Computed values

formula & symmetry & method & remark & ω$_{max}$(Γ) [cm^-1] \\
\hline
As5 B2 Ga2 Sb1 & Imm2 & MACE-MPA-0 (machine-learned potential) & without LO-TO splitting & 426 \\